DFT results

Compound; Symmetry; System; Functional; Remark; Result
BaAs; P-62m; on the lattice of BaSb; M05-2X; -; computed minimum direct band gap 3.096 eV
MgZrO₃; R3̄c; -; GGA-PBEsol; -; ΔEf -3.1 eV/atom
ordered Mg₀.₅Cd₀.₅Te; Amm2; -; DFT-LDA; doubtful: it includes the strain energy of another functional's geometry; ΔEf -0.5 eV/atom
MgAu2F8; C2/m; -; r2SCAN+D3(BJ); -; "shortest Au nearest-neighbour distance 1.911 Å; distance from Au to its farthest first-shell neighbor 1.950 Å"
HfPd₂Ni; I4/mmm; -; GGA-PBEsol; doubtful: differences from other cells or methods may come from unequal k-meshes, smearings or other settings; "modulus of rigidity (Hill average) 78.97 GPa; Hill-averaged Young's modulus 209.1 GPa; elastic modulus C11 255.8 GPa; elastic modulus C12 171.7 GPa; elastic modulus C13 159.8 GPa; elastic modulus C33 286.6 GPa"
SrSi2; P-3m1; -; GGA-PBEsol; -; "average DOS within approximately ±0.2 eV of the Fermi level 0.236 states/eV per atom; mean Fermi velocity ⟨vF⟩ 6.225 10⁵ m/s; modulus of rigidity (Hill average) 35.41 GPa; Hill-averaged Young's modulus 88.53 GPa; direction-averaged Drude plasma frequency 3.501 eV; ab-plane unscreened plasma frequency 3.769 eV"
Cu₅Ge; R32; under biaxial strain of +2.4% in the (0001) plane; r2SCAN+D3(BJ)-ATM; -; "average DOS within approximately ±0.2 eV of the Fermi level 0.301 states/eV per atom; strain energy 11.12 meV atom⁻¹; mean biaxial stress (tension positive) 5.861 GPa"
CaTlSbBr₂Cl₄; C2; -; r²SCAN; -; volume 34 Å^3/atom
CaGeO3 perovskite; Pnma; +0.5% uniaxial strain along [001]; HISS; -; computed minimum direct band gap 4.867 eV
VCr₂W₃Pt₆; C2/m; -; PET-OMat-S (machine-learned potential); -; incompressibility 216 GPa
CsAgAu2Se2; C2/m; -; DFT-LDA; doubtful; me* 0.37 m₀
SrMg2TeO6; R-3; at 5 GPa; DFT-LDA; -; volume 12 Å^3/atom
In₃Ga₃SeS₂Te₃; P1; -; r2SCAN+D3(BJ); -; "harmonic mean of the directional hole effective masses 0.296 m₀; Γ-point frequency of the computational cell's topmost phonon branch 303.1 cm⁻¹; energy of mixing ΔE_mix (reference states: InGaSeTe and InGaSTe, both in space group Cm) -0.152 meV atom⁻¹"
RbSbTe₂; R3m; -; r²SCAN; -; ΔEf -0.6 eV/atom
Ti₂Si; P6₃/mmc; -; DFT-LDA; -; volume 14 Å^3/atom
CaPd₂Sn; R3̄m; uniaxial strain ε = +4.5% along [11̄00]; PET-OMat-S (machine-learned potential); -; softest optical mode frequency at q = 0 (negative if unstable) 67.03 cm⁻¹